When Al2TiCl8 [C2/c] is calculated with r²SCAN+U+rVV10, the E(VB) − E(VB−1) in the spin channel of the valence-band maximum is 0.01 eV.

When VTaMgO6 [#102] is calculated with DFT (r2SCAN), the energy above the convex hull is 96 meV atom⁻¹, the cohesive energy E_c is 6.31 eV atom⁻¹, the mass density is 6.11 g/cm³ and the heat of formation with spin-orbit effects included is -2.817 eV atom⁻¹.

When InIrRuHf [#216] is calculated with DFT (r2SCAN), the heat of formation is -0.70 eV atom⁻¹.

When PaLaPbO2 [#107] is calculated with DFT (r2SCAN), the Drude plasma frequency is 2.94 eV, the RMS Fermi velocity is 3.09 ×10⁵ m/s, the ρ_0 × λ is 24.8 ×10⁻¹⁶ Ω m², the minimum plasma frequency is 1.17 eV, the largest principal plasma frequency is 3.51 eV and the ρ_0λ along the best axis is 19.2 ×10⁻¹⁶ Ω m².

When CoK5PoO2 [#123] is calculated with r²SCAN+rVV10, the cobalt electric field gradient (V_zz) is 4.19 ×10²¹ V/m², the EFG asymmetry (Co) is 0.00, the absolute value of eQV_zz/h at the cobalt nucleus is 42.6 MHz, the maximum cobalt nuclear quadrupole resonance (NQR) frequency is 9.13 MHz, the polonium electric field gradient (V_zz) is 4.86 ×10²¹ V/m² and the EFG asymmetry (Po) is 0.00.

We ran DFT (r2SCAN) on GaCu4La2Ge3 [#115] and found that its calculated band-gap energy is 0.00 eV.

We ran DFT (r2SCAN) on Cd4AuPdLi2 [#123] and found that its shortest Li–Cd bond length is 2.81 angstrom, its shortest Pd–Cd bond length is 2.81 angstrom and its shortest Au–Cd bond length is 2.87 angstrom.

When Ca2Ge(PO4)2·2H2O [#2] is calculated with r²SCAN shifted to the HSE06 gap, the refractive index (589 nm, 16° from c) is 1.75, the 589 nm refractive index along an indicatrix axis inclined at 29° to b is 1.78 and the refractive index at 589 nm in a direction 51° from the a axis is 1.79.

Measurements on As2Se2S (amorphous) find an optical gap of 1.94 eV. We ran GW (G0W0@r²SCAN) on As2Se2S [#12] and found that its calculated band-gap energy is 1.24 eV.

When Hf3Ge [#82] is calculated with DFT (r2SCAN), the heat of formation is -0.52 eV atom⁻¹.

We ran DFT (r2SCAN) on TaZr3Sc4N8 [#166] and found that its optical reflectivity R at 450 nm is 9 %, its optical reflectivity R at 550 nm is 77 %, its optical reflectivity R at 633 nm is 86 % and its optical reflectivity R at 650 nm is 86 %.

We ran DFT (r2SCAN) on YPdAgIn [F-43m] and found that its average net Bader charge per Y atom is 1.71 e, its average net Bader charge per Pd atom is -1.08 e, its average net Bader charge per Ag atom is -0.68 e and its average net Bader charge per In atom is 0.06 e.

When PtCo2V [#123] is calculated with DFT (r2SCAN), the C11 is 346 GPa, the C12 is 141 GPa, the C13 is 133 GPa, the C33 is 269 GPa, the C44 is 170 GPa and the C66 is 173 GPa.

When PuScBaO6 [#163] is calculated with DFT (r2SCAN), the calculated band-gap energy is 1.96 eV.

When ScBr3 [#12] is calculated with r²SCAN+rVV10 shifted to the HSE06 gap, the refractive index in the long-wavelength limit is 1.98, the clamped-ion dielectric permittivity ε(∞) is 3.94, the refractive index at a wavelength of 589 nm is 2.05, the long-wavelength Δn is 0.047, the birefringence Δn at 589 nm is 0.058 and the V_d is 19.

When ErPd2In [Fm-3m] is calculated with DFT (r2SCAN), the real permittivity ε′ at 633 nm is -7.9 and the dielectric loss factor ε″ at 633 nm wavelength is 4.8.